Simulation summary

La2O2Te (I4/mmm), temperature: 300, carriers: holes, doping: 19 / AMSET in r²SCAN with spin-orbit coupling / μ_h (AMSET, 300 K): 22 cm2/V·s / p-type Seebeck coefficient S (10¹⁹ cm⁻³, 300 K, AMSET): 247 μV K⁻¹ / (S²σ)_max for hole doping (AMSET, T = 300 K): 11.2 μW/(cm K²)
LuScSe3 (R-3, No. 148) / optB88-vdW / volume: 25.8 A^3/atom